First-principles data

r²SCAN gives Y$_2$TiIr$_4$P$_3$ [P$\bar{4}$m2, no. 115] a nearest neighbours (Ir–P) of 2.30 Å, a nearest neighbours (Ti–Ir) of 2.48 Å and a nearest neighbours (Y–P) of 3.00 Å.
r²SCAN predicts that Pa$_2$Ru$_3$Si [R$\bar{3}$m, no. 166] has a nearest neighbours (Ru–Si) of 2.48 Å and a nearest neighbours (Pa–Ru) of 2.83 Å.